Simulation summary

Formula & Symmetry & Case & Theory & Remark & Harmonic mean of the directional hole effective masses [mₑ] \\
\hline
C10H4Cl2N2S & P-1 & at 3 GPa & DFT (LDA) & doubtful & 1.194 \\